First-principles data

* Ba2RuZnO6 in #225: GGA-PBEsol (remark: not the ground state) bulk modulus B 142 GPa
* K5AuP2 in #166: r²SCAN bulk modulus B 23 GPa
* Ba4Ge in I4/m: r²SCAN bulk modulus B 12 GPa
* CdTl4P4Se in #160: PET-MAD-S 1.6 (machine-learned potential) bulk modulus B 53 GPa
* WCo2Zn in #123: PET-OMat-S (machine-learned potential) bulk modulus B 202 GPa
* Hg3Zn2CdS3Se3 in #8: MACE-MPA-0 (machine-learned potential) bulk modulus B 47 GPa
* ordered In0.5Sc0.5N in #26, constrained to the InGaN2 lattice: GGA-PBEsol bulk modulus B 217 GPa
* La3RhZn3Sn2 in #189: PET-MAD-S 1.6 (machine-learned potential) bulk modulus B 55 GPa
* Ag3PSe4 in P-43m: GGA-PBEsol bulk modulus B 58 GPa
* PtPd2Cu in P4/mmm: EAM (force field) bulk modulus B 215 GPa
* FePd4Ni4 in #12: GGA-PBEsol bulk modulus B 209 GPa
* CBrN in #160, constrained to the CIN lattice: rVV10 bulk modulus B 4 GPa
* Hf3Ti2In3 in #71: HSE bulk modulus B 111 GPa
* Pt3Ni3Mg2 in #47, constrained to the Pt3Ni3Zn2 lattice: SevenNet-0 (machine-learned potential) bulk modulus B 189 GPa
* RuMnIr6 in #123: PET-OMat-S (machine-learned potential) bulk modulus B 276 GPa
* LiLaO2 in #166: MACE-MPA-0+D3(BJ) (machine-learned potential) (remark: doubtful: the cell is unstable against strain in DFT) bulk modulus B 72 GPa